ZrTi2Co2Si3 [Cmcm] by DFT (r2SCAN) -> density ρ 5.735 g/cc, average nearest-neighbor distance ⟨d_NN⟩ 2.403 Å, cell parameter a 3.661 Å, length of lattice vector b 9.850 Å, c-axis lattice parameter 12.49 Å, average distance between Zr and its 15 nearest neighbours 2.997 Å
BaMgH4(110) surface [Cmcm], film 7.9 angstroms in thickness by HISS (remark: doubtful: it includes the strain energy of another functional's geometry) -> γ_surf 0.57 J/m^2
RuNi2Cu2 [R-3m], (11-20) surface, 5.1 Å film by DFT (r2SCAN) -> N(E) within ~0.2 eV of E_F 1.212 states/eV per atom
NiPtO3 [R-3] by DFT (r2SCAN) (remark: not the ground state) -> atomic volume 10.5 Å^3/atom
CaMg4Au2(001) surface [P4_2/mnm], film 4.4 angstroms in thickness by DFT (PBEsol) -> N(E) within ~0.2 eV of E_F 0.480 states/eV per atom
CsAlTe2(100) surface [C2/c], film 11.1 angstroms in thickness by hybrid DFT (HSE06) -> ionization energy 4.99 eV
HfZrTaTe4Se2 [Cm] by r2SCAN+D3(BJ) -> density ρ 7.415 g/cc, average nearest-neighbor distance ⟨d_NN⟩ 2.721 Å, cell parameter a 14.66 Å, length of lattice vector b 3.803 Å, c-axis lattice parameter 9.570 Å, conventional unit cell angle β 110.1 °
D019 MoCo3, Re-for-Mo substitution (Re_Mo), 16.7% Re doping by DFT (r2SCAN) -> N(E) within ~0.4 eV of E_F 0.752 states/eV per atom, spin polarization P close to the Fermi level 4.81 %, net spin magnetization integrated over the cell 11.58 Bohr magnetons, maximum spin magnetic moment on a single atom 0.898 Bohr magnetons
CoPtCu [I4mm], (100) surface, 10.6 Å film by hybrid DFT (HSE06) (remark: doubtful: it includes the strain energy of another functional's geometry) -> γ_surf 1.95 J/m^2
Ti2BN(001) surface [Cmcm], film 9.0 angstroms in thickness by DFT (r2SCAN) -> WF 3.37 eV
Cu2CdSnSe3Te [P1], Bi-for-Sn substitution (Bi_Sn), 1 of 5 replaced by BEEF-vdW -> theoretical largest E_g near the Fermi energy 0.243 eV, theoretical electronic gap between occupied and empty levels 0.000 eV
RbNbCl6(11-20) surface [R-3m], film 9.6 angstroms in thickness by HSE12s -> theoretical minimum direct energy gap 3.522 eV